At the r2SCAN+rVV10 level, the silver platinum chloride Ag5PtCl12 [P-1] shows a mean electron effective mass of 5.40 electron masses.

According to r2SCAN+rVV10, Br2Pb2Se [R-3m] has a mean electron effective mass of 0.31 electron masses.

At the r2SCAN+U level, the sodium manganese fluoride Na6MnF12 [P-1] shows a mean electron effective mass of 44.00 electron masses.

At the DFT-r2SCAN level, Li2Sc2PaSe6 [C2/m] shows a mean electron effective mass of 0.89 electron masses.

According to r2SCAN+U, the lithium manganese iron oxide Li8Mn2Fe2O11 [P1] has a mean electron effective mass of 17.00 electron masses.

According to r2SCAN+rVV10, O4SSn [P-1] has a mean electron effective mass of 0.76 electron masses.

At the DFT-r2SCAN level, ordered ZnSe0.25S0.75 [R3m] shows a mean electron effective mass of 0.19 electron masses.

At the DFT-r2SCAN level, berlinite (AlO4P) [P3121] shows a mean electron effective mass of 0.52 electron masses.

At the r2SCAN+rVV10 level, C6H6B2O4F2 [P-1] shows a mean electron effective mass of 1.20 electron masses.

At the DFT-r2SCAN level, the zinc hafnium oxide Zn2HfO4 [C2/m] shows a mean electron effective mass of 0.38 electron masses.

At the DFT-r2SCAN level, B12CeH12 [P31c] shows a mean electron effective mass of 4.90 electron masses.

At the r2SCAN+rVV10 level, intermetallic Cs2YbMgBi2 [P-4m2] shows a mean electron effective mass of 0.43 electron masses.

According to DFT-r2SCAN, CHfKO7P [P21] has a mean electron effective mass of 5.80 electron masses.

According to r2SCAN+rVV10, ClF5GeO2 [C2221] has a mean electron effective mass of 17.00 electron masses.

According to r2SCAN+rVV10, CsAg2PS4 [I222] has a mean electron effective mass of 0.43 electron masses.

According to r2SCAN+U, MoNaO5P [C2/c] has a mean electron effective mass of 0.62 electron masses.

According to DFT-r2SCAN, the barium platinum sulfide BaPt2S3 [P41212] has a mean electron effective mass of 0.99 electron masses.

At the DFT-r2SCAN level, K2Zn(SO4)2·6H2O [P21/c] shows a mean electron effective mass of 0.53 electron masses.

At the r2SCAN+rVV10 level, C12H20Si2 [C2221] shows a mean electron effective mass of 2.90 electron masses.

According to DFT-r2SCAN, BClF4Ra [Pmn21] has a mean electron effective mass of 0.47 electron masses.

According to DFT-r2SCAN, the cesium strontium gallium oxide CsSr2GaO4 [Cmcm] has a mean electron effective mass of 0.46 electron masses.

At the DFT-r2SCAN level, O12Te3Tl2V [R-3m] shows a mean electron effective mass of 1.50 electron masses.

According to r2SCAN+rVV10, RbSSbSe [P-1] has a mean electron effective mass of 0.51 electron masses.

At the r2SCAN+rVV10 level, the magnesium cadmium tin chloride Mg2CdSnCl8 [P2/m] shows a mean electron effective mass of 1.00 electron masses.